Computed values

## a free-standing (111) film of 5 cation layers cut from polar orthorhombic (Pca21) ZrO2, polar axis c, with 1 × (O added as a peroxide) on each face per 46 Å² cell
r2SCAN+rVV10 results
remark: not checked against measurements; it may have no barrier to the lower form; only metastable; the k-mesh can miss a band edge
ionization energy I at the face with positive polarization charge: 5.10 eV
ionization potential (IP) of the negative polar face: 6.97 eV
EA of the positively polarized surface: 3.13 eV
P− surface electron affinity: 4.99 eV
calculated band gap (counting any surface states): 2.0 eV

## vacuum-separated HfO<sub>2</sub> (010) slab containing 6 cation layers and constructed from the monoclinic structure (space group P21/c), at -3% biaxial strain, bare
r2SCAN+rVV10 results
remark: the same calculation in HSE06 missed its lab check; the k-mesh can miss a band edge
bulk-referenced ionization potential (average of the two surfaces): 8.46 eV

## slab model of the antipolar orthorhombic Pbca Hf<sub>0.5</sub>Zr<sub>0.5</sub>O<sub>2</sub> (211) surface (free-standing, 2 cation layers), indexed on a 10.0 × 5.2 × 5.1 Å cell, Hf and Zr in alternate planes, bare
one-shot HSE06 on r2SCAN+rVV10 orbitals and geometries results
remark: not checked against measurements; it may have no barrier to the lower form; only metastable; the k-mesh can miss a band edge
ionization energy (IE) on the side with the higher vacuum energy: 7.70 eV
E<sub>vac</sub> − E<sub>VBM</sub> at the surface with the lower E<sub>vac</sub>: 7.67 eV
electron affinity referenced to the higher of the slab's two vacuum levels: 2.41 eV
E<sub>EA</sub> on the low-vacuum-level side of the slab: 2.38 eV
calculated band gap (counting any surface states): 5.3 eV